Calculated properties

[DFT-PBE] CdSiO3 (Pmn21), on the lattice of ZnSiO3: average distance from each atom to its closest neighbor = 1.711 angstrom, mean distance d_avg of the 4 nearest atoms from the Cd site = 2.186 angstrom
[DFT-PBE] Sb2AlP2As (#156): V/N = 31.0 Å³ per atom